Computed values

## CoPtNi₂Si₄ (I4mm, no. 107), ε_biax = -1.2% in the (001) plane
HISS results
near-Fermi-level density of states (DOS, window half-width ≈ 0.2 eV): 0.170 states/eV per atom
total energy per atom referenced to zero strain: 3.824 meV atom⁻¹
mean in-plane stress (negative in compression): -4.433 GPa

## Ti2FeCu (P4/mmm)
r2SCAN-L results
near-Fermi-level density of states (DOS, window half-width ≈ 0.2 eV): 0.963 states/eV per atom
average vF: 2.398 10⁵ m/s